crystal	space group	case	method	remark	result
bare, unpassivated (100) TiN	-	C atom (in C4H10O3P; bonded to 2 H and 2 C; one of 2 alike) of reacted BuPO3H2 (split into C4H10O3P (on Ti) and H (on Ti)), coverage 0.56 per nm²	PBEsol ΔSCF on r2SCAN+rVV10 geometries	its lab check passed, but had no case like this; other products may be lower; the hole is probably overscreened in this small cell; a charge-transfer final state, so the main line may lie higher	C 1s BE (vs. E_F, one-point calibration to experiment) 286.11 eV
SiH3SiH2SiH2 adsorbed on Ni/Si-terminated NiSi(111) precovered with 6.9 Cl per nm²	-	1.16 nm² cell	r2SCAN+rVV10//rev-vdW-DF2	the same calculation in rev-vdW-DF2 missed its lab check on clean surfaces	E_f (vs. SiH4(g), H2(g)) -0.62 eV; ΔΔE_ads vs. clean surface (positive = weaker binding) 0.55 eV
monoclinic HfO2 (-111) surface after fluorination (18.3 × 10¹⁴ F atoms/cm²)	-	C atom (bonded to H, 2 C and Hf; one of 5 alike) of intact adsorbed HfCp(NMe2)3, coverage 0.76 per nm²	HSE06 ΔSCF on r2SCAN+rVV10 geometries	not checked against measurements; the surface is metastable, as it has a lower form; a bond of the surface opens	C 1s ΔBE relative to C bound to H, 2 C and Hf in gaseous CpHf[N(CH3)2]3 1.35 eV
wurtzite Al0.67Sc0.33N(0001) capacitor with short-circuited Pt(111) electrodes	-	8 cation planes thick, ordered alloy with zigzag chains of the rarer cation, fcc Pt strained to fit the film, single domain, with 1/3 F added for each outermost cation at its top interface, polarized toward the top interface, at the interface that the polarization points away from	r2SCAN+rVV10	not checked against measurements	density of atomic contacts across the interface between film-side N and electrode-side Pt 10.9 per nm²; shortest N(film)–Pt(electrode) distance 2.09 angstrom; average N–Pt contact length (N in the film, Pt in the electrode) 2.13 angstrom; density of atomic contacts across the interface between film-side Sc and electrode-side Pt 14.5 per nm²; shortest Sc(film)–Pt(electrode) distance 2.64 angstrom; average Sc–Pt contact length (Sc in the film, Pt in the electrode) 3.30 angstrom
ZrSi2	Cmcm	free-standing 1.32 nm diameter [100] nanowire, 30 atoms per repeat, as Zr10Si20	PBEsol on rescaled r2SCAN geometries	not checked against measurements; partly reconstructed from the ideal cut	excess energy with respect to bulk at 0 K 0.592 eV/atom; (E − E_bulk)/A at 0 K (A the nominal surface area) 1.90 J/m²
aqueous conversion of [Pb(C2H7NO)2(H2O)2]²⁺ (pentagonal pyramidal, singlet, ligand bound by 2 alcohol OH and 2 amine N, protonated at coordinated alcohol O ×2) to [Pb(C2H7NO)2(H2O)]²⁺ (square pyramidal, singlet, ligand bound by 2 alcohol OH and 2 amine N, protonated at coordinated alcohol O ×2)	-	balanced by liquid water; ligand, in any protonation state: ethanolamine	ωB97M-V/SMD//B3LYP-D4 with 12 explicit outer waters and a learned potential's vibrations	not checked against measurements; unsure by about 10 kJ/mol	standard ΔG at 25 °C 5.0 kJ/mol
gas-phase reaction Sn(N(CH3)2)4 + CH3 → Sn(CH3NCH2)(N(CH3)2)3 + CH4	-	-	PBE0-D3(BJ)//ωB97X-D3(BJ)	-	ΔH_rxn at 298 K -64.5 kJ/mol
reaction Si2H6* + F* → SiH3SiH2* + HF* on Si-terminated IrSi(011) (axes b < a < c) precovered with 5.1 F per nm²	-	1.57 nm² cell	harmonic transition-state theory on rev-vdW-DF2	this method missed its lab check on clean surfaces' barriers; an adsorbed state may be short-lived; it may split as it lands; the surface itself rearranges; the layer rearranges into a higher form than its reference, and a lower one may exist; the barrier may be too high, as the path starts above the reactants' lowest state; the saddle has no imaginary mode on a rigid slab; DFT didn't follow the whole path	log10(k_f/s⁻¹) at 200 °C, per site at unit coverages 4.2; log10(k_f/s⁻¹) at 300 °C, per site at unit coverages 5.6; log10(k_f/s⁻¹) at 400 °C, per site at unit coverages 6.7
BiSbTe3	P2/m	substitutional carbon on the bismuth site, an ordered alloy	HSE06	-	distance between C and its nearest neighbor Te in the +1 charge state 2.06 angstrom; carbon displacement from the lattice site in the +1 charge state 1.33 angstrom; distance between C and its nearest neighbor Te in the 0 charge state 2.09 angstrom; carbon displacement from the lattice site in the 0 charge state 1.28 angstrom; distance between C and its nearest neighbor Te in the -1 charge state 2.23 angstrom; carbon displacement from the lattice site in the -1 charge state 0.54 angstrom
sapphire (Al2O3)	-	substitutional chlorine on the oxygen site neighboring substitutional nitrogen on the oxygen site, in its lowest form at each charge	DD-r2SCAN	not checked against measurements	min eig(P_ij), elastic dipole tensor, q = +2, E_F − E_VBM = 0 (positive for expansion) 14.0 eV; second-largest principal value of the elastic dipole tensor P_ij at q = +2 with the Fermi level at the valence band edge (positive sign for expansion) 19.8 eV; maximum eigenvalue of the elastic dipole tensor P_ij for q = +2 and E_F = E_VBM (positive = expansive) 39.1 eV
ordered Hf0.5Zr0.5O2	Pc	substitutional aluminum on the zirconium site neighboring substitutional carbon on the oxygen site, polar orthorhombic phase, Hf and Zr in alternate (001) planes, charge 0, spin 1/2, on the O site with 1 Hf and 2 Zr at a mean 2.11 Å, about C1 symmetry, nucleus: Al with 3 O at 1.77 to 1.85 Å and 1 C at 1.94 Å, part of the defect, 1.94 Å from the atom with the most spin	r2SCAN on HSE06 geometries	-	²⁷Al quadrupolar coupling constant -18.4 MHz; net unpaired spin inside the atomic Voronoi polyhedron 0.009 electrons
Ru(hfac)2(CO)2 adsorbed on Ru(0001) precovered with 23.9 B per nm²	-	1.59 nm² cell, hfac: hexafluoroacetylacetonate	rev-vdW-DF2	the search may have missed a lower arrangement of the layer	net atoms-in-molecules (AIM) charge of the adsorbate -1.40 e; work function shift upon adsorption 0.62 eV; top harmonic vibrational frequency of the adsorbed species 3158 cm^-1
Ni(iPr-amd)2* → Ni(CH3CH(CH3)NC(CH3)NC(CH3)CH3)(iPr-amd)* + H* on Al/Ni-terminated NiAl(110) precovered with 2.4 CH3 per nm²	-	1.64 nm² cell, iPr-amd: N,N'-diisopropylacetamidinate	harmonic transition-state theory on rev-vdW-DF2	this method missed its lab check on clean surfaces' barriers; the barrier may be far too high, as the path may not begin at the reactant's lowest pose; the surface itself rearranges; may be too fast, as any rise to the separated fragments isn't counted	log10 k_fwd (s⁻¹) at 200 °C 2.0; log10 k_fwd (s⁻¹) at 300 °C 4.1; log10 k_fwd (s⁻¹) at 400 °C 5.7
the reactant complex of the gas-phase protolysis WCl4F + HF → WCl3F2 + HCl	-	doublet	ωB97X-D3(BJ)	-	d(H–Cl) for the bond formed by the reaction 2.37 angstrom; MBO of the H–Cl bond that forms in the reaction 0.06
acid-mediated hydrolysis of the silicon–bromine bond by aqueous H3O⁺ on a halogen-etched silicon surface modeled as a Si(SiH3)3–Br cluster	-	6 further explicit waters, etchant at 1 mol/L, associative path	LC-ωPBE-D3(BJ)/SMD//B3LYP-D4	this method missed its lab check; probably too high, as the hydronium must stay beside the bond	Gibbs free energy of the reactant complex relative to the separated reactants at 25 °C 33.0 kJ/mol; ΔG‡(TS1) relative to separated reactants (Si–O formation + 2 H transfers, 25 °C) 34.4 kJ/mol; G(adduct intermediate) − G(separated reactants) at 25 °C 31.5 kJ/mol; Gibbs free energy ΔG at 25 °C of the second transition state, in which the Si–Br bond breaks and H is transferred, referenced to infinitely separated reactants 39.6 kJ/mol; G_rel of the product complex (25 °C, reference: infinitely separated reactants) 26.8 kJ/mol
bare (001) surface of monoclinic WO3	-	reaction InMe3 → InMe2* + Me* (dissociative adsorption), 1.08 nm² cell	HSE06-D3(BJ)//r2SCAN+rVV10	r2SCAN+rVV10 missed its lab check on barriers; a higher saddle may lie on the way; a lower path may exist; the saddle covers only a later part of the step; the saddle covers only part of the step	energy barrier of the reverse step -0.02 eV
monoclinic HfO2(010) between TiN(001) electrodes	-	O atom (bonded to 3 Hf at 2.08 to 2.16 Å and 1 Ti at 2.23 Å; 2.9 Å from the defect's centre; 2.2 Å into the monoclinic HfO2(010) from the electrode's outer plane) at an O vacancy (2.2 Å into the monoclinic HfO2(010) from the electrode's outer plane) in a stack	r2SCAN ΔSCF	atoms' shifts narrowly missed their lab check; one small model of the interface; the stack has a lower, rebuilt form	O 1s chemical shift relative to the same atom in the absence of the defect -0.13 eV
freestanding ZrO2 membrane with (-111) faces and 6 cation layers, derived from the monoclinic P21/c polymorph	-	bare, doped with 2 Lu for Zr and 1 O vacancy per 44 Å² cell, dopants in the middle layers	r2SCAN on r2SCAN+rVV10 geometries	not checked against measurements	Lu substitution energy, bixbyite-structure Lu2O3 consumed and monoclinic ZrO2 produced 0.695 eV per Lu; absolute change on doping in the vacuum-level difference between the two faces 0.04 eV
Fe_5 cluster on the clean GaAs(110) surface	-	lowest heaped or upright form	r2SCAN+rVV10	the heaped form may be barely stable, or a saddle	shortest Fe-Fe distance in the cluster 2.27 angstrom; shortest bond length to surface As 2.40 angstrom; Bader net charge on the supported cluster (positive = electron-deficient) 1.42 e; Hirshfeld-partitioned net spin moment on the supported cluster 15.4 Bohr magnetons; metal–support adhesion energy of the whole cluster, with the free cluster held in its adsorbed shape (positive if bound) 6.53 eV
ordered GeSe0.75S0.25	P-1	substitutional antimony on the selenium site, an ordered alloy, on the 2i site with 3 Ge neighbours at a mean 2.57 Å	HSE06	may be too deep; not checked against measurements	E(0/-) - E_VBM 0.36 eV; E_CBM - E(0/-) 1.10 eV
Al- and V-codoped o-ZrO2 (Pca2₁), Al at 3.12% and V at 3.12% of the cation sublattice	-	stress-free, one quasi-random Zr30AlVO64 cell, single domain, axis 1 the long one and 3 along the polarization as counted from fluorite	r2SCAN+rVV10	not checked against measurements	elastic stiffness C44 75 GPa; elastic stiffness C55 70 GPa; elastic stiffness C66 105 GPa
amorphous In-Ga oxide (In:Ga = 3:1)	-	O atom (bonded to 2 In and 2 Ga; 2.46 Å from the defect) at an O vacancy holding two H (charge +2; as one H on metal and a hydroxyl; the missing O was bonded to 3 In and 1 Ga; nearest metals Ga at 2.0 Å, In at 2.1 Å, In at 2.2 Å, In at 2.4 Å and In at 3.6 Å)	LAK on r2SCAN geometries	such values missed their lab check; a learned potential made the glass; the sign means little, as η is near 1	¹⁷O NMR quadrupolar coupling parameter C_Q -3.09 MHz
β-Ga2O3	-	substitutional aluminum on the gallium site neighboring substitutional iron on the gallium site, charge 0, spin 5/2, on the Ga site with 6 O at a mean 2.00 Å and the Ga site with 6 O at a mean 2.00 Å, about C1 symmetry, nucleus: O with 2 Ga at 1.83 to 1.95 Å and 1 Fe at 1.96 Å, 1.96 Å from the atom with the most spin	r2SCAN on HSE06 geometries	in a test radical the isotropic part was over 25% off the all-electron value	¹⁷O isotropic hyperfine coupling constant -15.6 MHz; anisotropic part b of the ¹⁷O hyperfine interaction (A∥ = a_iso + 2b) -2.53 MHz
a-Ir35Ti65	-	melt-quenched	PBEsol	a learned potential made the glass	typical Ir–Ir NN distance 2.79 angstrom; typical Ir-to-nearest-Ti distance 2.50 angstrom; typical Ti–Ti NN distance 2.73 angstrom